Simulation summary

nitrogen-doped polar orthorhombic ZrO2 (space group Pca2_1), N on 3.12% of anion sites, compensating V_O on 1.56% of O sites, (111) film at 0% biaxial strain, Zr32O61N2 cell by r²SCAN+rVV10 -> Z*(Zr), mean 5.33 e, Z*(O), mean -2.69 e, Z*(N), mean -3.19 e
amorphous Ga2O3 (a-Ga2O3), Ga atom (neighbours O at 1.87, 1.87, 1.89 and 1.92 Å; nearest metal Ga at 2.90 Å; 3.04 Å from the defect) at an O vacancy holding one H (charge 0; as H on metal; the missing O was bonded to 3 Ga; nearest metals Ga at 1.9 Å, Ga at 2.0 Å, Ga at 3.0 Å, Ga at 3.0 Å and Ga at 3.0 Å) by r²SCAN (remark: a learned potential made the glass; this form is never the stable one in HSE06) -> spin-up minus spin-down s-electron count in the atomic PAW sphere 0.002 electrons, p component of the local spin magnetization in the PAW sphere -0.001 electrons, d-projected spin population within the atomic PAW sphere 0.001 electrons
α-cristobalite SiO2(101) with 4.9 single silanols per nm², Al atom (bonded to 3 O, and to O of the surface) of intact adsorbed Al(OMe)3, coverage 0.61 per nm² by r²SCAN ΔSCF on r²SCAN+rVV10 geometries (remark: its lab check passed, but had no case like this; its calibration, in a metal, may not carry over) -> E_B(Al 2p3/2) (adsorbate-free surface E_vac = 0, calibrated to one experimental line) 79.67 eV
fcc Rh, Zr(Rh) center by GGA-PBEsol (remark: this method missed its lab check) -> formation energy relative to the unstrained crystal at -1.5% hydrostatic volume strain 167 meV, formation energy relative to the unstrained crystal at +1.5% hydrostatic volume strain -162 meV, E_f(ε) − E_f(0) for biaxial strain ε = -2% in the (111) plane 332 meV, E_f(ε) − E_f(0) for biaxial strain ε = +2% in the (111) plane -315 meV, change in defect formation energy at -1% strain under uniaxial stress along [100] 41 meV, change in defect formation energy at +1% strain under uniaxial stress along [100] -44 meV